DFT results

| Crystal | Space group | System | experimental value | Functional | Result |
|---|---|---|---|---|---|
| orthorhombic tridymite (O2Si) | C2221 | ε_[100] = -2%, uniaxial | O2Si (amorphous): electron mass = 0.5 m_e (film, tunnelling effective mass, thermally grown thin oxide, Fowler-Nordheim tunnelling) | PBEsol | electron band mass 0.55 m_0 |
| Co2Fe5Ni | I4/mmm | +1% (001) biaxial strain | - | EAM (force field) | average volume per atom 12 Å^3/atom |
| ordered Zr0.5Ti0.5SnSe | P4mm | - | - | SOGGA | average DOS within approximately ±0.2 eV of the Fermi level 0.391 states/eV per atom; modulus of rigidity (Hill average) 47.70 GPa; E_VRH 124.4 GPa; elastic constant C11 174.1 GPa; elastic constant C12 89.22 GPa; elastic constant C13 50.02 GPa |
| Al2CoO8S | Cmmm | - | - | HSE06 | theoretical bandgap 1.8 eV |
| LaSbZn | P63/mmc | - | - | r²SCAN | E_f -0.8 eV/atom |
| Ba2Lu2O5 | Ima2 | - | - | PBEsol | E_f -3.2 eV/atom |
| Mg5Sn3 | P4/mmm | - | - | r²SCAN | D_calc 4.238 g cm⁻³; average nearest-neighbor distance ⟨dNN⟩ 3.172 Å; a-axis length 3.274 Å; c-axis lattice parameter 17.46 Å; Mg-site bond length averaged over the 12 nearest neighbours 3.216 Å |
| GeO5PbTi | C2/c | under 16 GPa pressure | - | r²SCAN | average volume per atom 12 Å^3/atom |